PBEsol predicts that LiNi3Cu3Ga in Amm2, no. 38 has a volume of 11.3 Å³ per atom. PBEsol gives Al12As9SbP2 in Pm (+2.4% biaxial strain in the (010) plane, other dimensions held) a calculated band gap of 1.10 eV. PBEsol gives HfSiC2 in Cm, no. 8 (+2.25% shear, axes [010] and [100]) (remark: doubtful: the k-points may have missed a band edge, or a crossing of bands) a mean electron mass of 0.55 electron masses. r2SCAN predicts that CdHg3Se4 in P-43m, no. 215 ((001) biaxial strain, ε = -1%) has a density of 7.284 g/cm³, a mean distance to the nearest neighbour of 2.665 Å, a shortest distance from Se to its first shell of neighbours of 2.657 Å, a longest distance from Se to its first shell of neighbours of 2.677 Å and a strain normal to the (001) plane of 1.522 %. PBEsol gives MgCdZn2O4 in P3m1, no. 156 (under uniaxial strain of +0.75% in the [11-20] direction) a lattice constant a of 3.314 Å, a lattice constant c of 10.79 Å, a density of 5.332 g/cm³, a mean distance to the nearest neighbour of 1.992 Å, a shortest distance from O to its first shell of neighbours of 1.952 Å and a longest distance from O to its first shell of neighbours of 2.217 Å. LDA (VWN) gives PbGe in P63mc (-0.75% biaxial strain in the (11-20) plane) a density of states within about 0.2 eV of the Fermi level of 0.182 states/eV per atom and a mean Fermi velocity of 4.863 10⁵ m/s. RPBE gives InAl2P3 in P3m1, no. 156 a calculated band gap of 1.49 eV. PW91 gives SnGe3 in P3m1, no. 156 a calculated band gap of 0.00 eV. MACE-MPA-0 (machine-learned potential) predicts that La2Ag3Pd3Al4 in Amm2 has an energy of formation of -0.62 eV per atom. PBE predicts that NbZrTa2O8 in P-4m2, no. 115 has an energy of formation of -2.58 eV per atom. PET-OMat-S (machine-learned potential) gives Al4PAs2Sb in Pmm2 an energy of formation of -0.40 eV per atom. LDA predicts that GaAlN2 in Pmc21, no. 26 has a calculated band gap of 2.97 eV. RPBE gives WRuIrCo in Pmmm, no. 47 a volume of 13.9 Å³ per atom. PBE gives Ba3SrO4 in Pm-3m, no. 221 (under uniaxial strain of +1.5% in the [001] direction) a hole mass (harmonic mean over directions) of 0.971 m_e, an energy relative to the unstrained cell of 1.276 meV/atom and a uniaxial stress, positive in tension of 1.349 GPa. PBE gives BAl2PAs2 in Imm2, no. 44 a lowest optical phonon at the zone centre (negative if imaginary) of 89.40 cm⁻¹. TPSS predicts that Nb3Au in Pm-3n, no. 223 (in the unit cell of Nb3Rh) has a density of states within about 0.2 eV of the Fermi level of 1.378 states/eV per atom. PET-OMat-S (machine-learned potential) gives TiMo in C2/m a volume of 16.3 Å³ per atom. PBEsol predicts that BAl3C3 in P63/mmc has a volume of 9.9 Å³ per atom. PET-MAD-S 1.6 (machine-learned potential) gives Mo3CrCN3 in Pm, no. 6 (under 1.5 GPa pressure) a volume of 9.6 Å³ per atom. PBEsol predicts that AgInSe2 in P4/nmm (-1.5% biaxial strain in the (001) plane) has a density of states within about 0.2 eV of the Fermi level of 0.266 states/eV per atom and a mean in-plane stress, positive in tension of -0.792 GPa. PBE predicts that Cu2AlGaO4 in P-3m1, no. 164 has a mean electron mass of 0.52 electron masses. LDA predicts that a two-dimensional crystal of scandium(III) telluride (uniaxial strain εxx = +2%, x ∥ shortest lattice vector) has a hole mass (harmonic mean over directions) of 0.145 m_e, an energy relative to the unstrained cell of 2.504 meV/atom and a uniaxial stress, positive in tension of 1.402 N/m. PBEsol gives YScAlN3 in P3m1, no. 156 ((0001) biaxial strain, ε = +0.5%) (remark: without LO-TO splitting) a top optical phonon of 654 cm⁻¹. PET-MAD-S 1.6 (machine-learned potential) gives SrAl4 in I4/mmm a lowest optical phonon at the zone centre (negative if imaginary) of 92.08 cm⁻¹. PBE predicts that La3HgN in Pm-3m (at 1 GPa) has a lattice constant a of 5.091 Å, a density of 7.943 g/cm³, a mean distance to the nearest neighbour of 2.757 Å and a mean distance from the Hg site to its 12 nearest neighbours of 3.600 Å. PBEsol gives manganese carbonate in R-3c, no. 167 (under 5 GPa pressure) a lowest optical phonon at the zone centre (negative if imaginary) of 140.4 cm⁻¹. vdW-DF-cx predicts that AlB7N8 in Imm2, no. 44 has a calculated band gap of 2.57 eV. PET-MAD-S 1.6 (machine-learned potential) gives In2AlSb2As in Imm2, no. 44 an energy of formation of -0.29 eV per atom. r2SCAN gives NaCl-type tin selenide (ε_biax = +2% in the (001) plane, all other strains zero) an energy relative to the unstrained cell of 9.223 meV/atom and a mean in-plane stress, positive in tension of 2.648 GPa. GW (G0W0@PBE) predicts that aluminum nitride in F-43m, no. 216 ((111) biaxial strain, ε = +1%) has a calculated band gap of 4.61 eV. Measurements on unstrained AlN (zincblende, F-43m) find a band gap of 5.34 eV. SevenNet-l3i5 (machine-learned potential) predicts that SrCaTa2O6 in P4/mmm has a lowest optical phonon at the zone centre (negative if imaginary) of -130.2 cm⁻¹. HSE06@PBE gives Ga3NO3 in R-3m (+1% uniaxial strain along [11-20]) a calculated smallest direct gap of 2.986 eV.